{"formula": "WCl2Br2", "sg": "Immm", "case": "neutral W-on-Br antisite (site 1 of 2), 30-atom cell", "xc": "SCAN+rVV10", "cell spin magnetic moment [μB]": 1.001, "maximum local spin moment [μB]": 0.753}
{"formula": "TaTe4", "sg": "Cccm", "case": "Co substituting for Ta, 1 in 8", "xc": "optPBE-vdW", "cell spin magnetic moment [μB]": 2.001, "maximum local spin moment [μB]": 1.473}
{"formula": "B8 magnesium telluride", "case": "Fe on the Mg site (Fe_Mg), 1 in 36", "xc": "ωB97X", "cell spin magnetic moment [μB]": 4, "maximum local spin moment [μB]": 3.528}
{"formula": "La3SO3", "sg": "R-3", "case": "As substituting for S, 1 in 4", "xc": "r2SCAN+D3(BJ)", "cell spin magnetic moment [μB]": 1, "maximum local spin moment [μB]": 0.022}
{"formula": "cubic indium disilicate", "sg": "Fd-3m", "case": "Cd on the Si site (Cd_Si), 1 in 8", "xc": "r²SCAN", "cell spin magnetic moment [μB]": 2, "maximum local spin moment [μB]": 0.207}
{"formula": "orthorhombic Ag₂Cu₂O₃", "sg": "C222", "xc": "r2SCAN+D3(BJ)-ATM", "cell spin magnetic moment [μB]": 7.956, "maximum local spin moment [μB]": 0.644}
{"formula": "triclinic ordered BaSe₁.₅S₀.₅", "sg": "P1", "case": "P on the Se site (P_Se) (site 2 of 3), 1 in 18", "xc": "WC", "cell spin magnetic moment [μB]": 1, "maximum local spin moment [μB]": 0.436}
{"formula": "orthorhombic CaCoOS", "sg": "Cmc2₁", "case": "neutral interstitial H atom (Hᵢ), 32-atom cell", "xc": "r²SCAN", "cell spin magnetic moment [μB]": 1, "maximum local spin moment [μB]": 2.266}